Calculated properties

With r2SCAN+rVV10, we obtain for the (111̄) face of monoclinic GeHg₁₀S₈Se₄Tc (space group #7) (remark: perhaps lowered by a distortion) a surface energy per unit area of 0.31 J m-2.
Calculations on the (110) surface of KBiO3 (space group Fd-3m) with r2SCAN (remark: may be polar) yield a surface energy per unit area of 0.80 J m-2.
Calculations on the (0001) surface of K2B3C13 (space group P6/mmm) with r2SCAN yield a surface energy per unit area of 0.40 J m-2.
With r2SCAN, we obtain for the (202̄1) face of NiAs-type titanium arsenide (space group #194) a surface energy per unit area of 1.45 J m-2.
Calculations on the (011) surface of C54 TiGe2 (space group Fddd) with r2SCAN yield a surface energy per unit area of 1.43 J m-2.
Calculations on the (0001) face of rhombohedral Bi₂CHf₂ (space group #166) with r2SCAN+rVV10 yield a surface energy per unit area of 0.20 J m-2.
Calculations on the (10-10) surface of HgCd5Te6 (space group P31m) with r2SCAN+rVV10 yield a surface energy per unit area of 0.31 J m-2.
Calculations on the (102̄) face of monoclinic C₄GaNSi₄ (space group #5) with r2SCAN yield a surface energy per unit area of 2.90 J m-2.
With r2SCAN, we obtain for the (101) face of tetragonal AgCuS₄SiZn (space group #82) a surface energy per unit area of 0.42 J m-2.
Calculations on the (211) face of monoclinic GaI₃In (space group #14) with r2SCAN+rVV10 yield a surface energy per unit area of 0.17 J m-2.
Calculations on the (012) surface of Y2GaSn (space group P21/m) with PBEsol yield a surface energy per unit area of 1.09 J m-2.
Calculations on the (112) face of tetragonal Ni₆PdSi (space group #123) with r2SCAN yield a surface energy per unit area of 1.87 J m-2.
Calculations on the (010) face of orthorhombic MgO₄Ta₂ (space group #58) with r2SCAN (remark: may be polar) yield a surface energy per unit area of 1.86 J m-2.
With r2SCAN+rVV10, we obtain for the (121) face of orthorhombic ORa₃Si (space group #62) a surface energy per unit area of 0.54 J m-2.
With r2SCAN, we obtain for the (100) surface of Mn5FeCo6 (space group Cmmm) a surface energy per unit area of 2.44 J m-2.
Calculations on the (101̄1) face of rhombohedral Ba₂BiO₆Ta (space group #148) with r2SCAN yield a surface energy per unit area of 0.71 J m-2.